compound & system & functional & remark & net spin on the atom (in its Voronoi cell) [electrons] \\
\hline
4H-carborundum & defect pair of fluorine at the carbon position and the nitrogen interstitial, 4H polytype, charge +1, spin 1/2, on the hexagonal site of C, about Cs symmetry, nucleus: Si with 3 C at 1.85 to 1.89 Å and 1 N at 1.86 Å, 1.86 Å from the atom with the most spin, mean of 2 alike & r2SCAN on HSE06 geometries & a lower, rearranged state exists & -0.005 \\